DFT results

When monoclinic niobium diarsenide (C2/m) ((100) plane strained biaxially by +3%) is calculated with r2SCAN meta-GGA, the strain energy E_s is 25.25 meV atom⁻¹ and the direction-averaged in-plane stress σ_ip (positive for tension) is 7.091 GPa. We ran r2SCAN meta-GGA on tetragonal ZnCu2I4 (I-42m) (+1% axial strain in the [100] direction) and found that its strain energy E_s is 0.203 meV atom⁻¹ and its applied uniaxial stress (σ > 0 for tension) is 0.207 GPa. We ran PET-MAD-S 1.6 (machine-learned potential) on monoclinic zirconium(IV) molybdate (C2/c) (-1% axial strain in the [100] direction) and found that its strain energy E_s is 0.382 meV atom⁻¹ and its applied uniaxial stress (σ > 0 for tension) is -0.858 GPa. We ran MACE-MPA-0+D3(BJ) (machine-learned potential) on tetragonal Al2GaP3 (I-4m2) (+2.4% axial strain in the [001] direction) and found that its strain energy E_s is 2.680 meV atom⁻¹ and its applied uniaxial stress (σ > 0 for tension) is 1.852 GPa.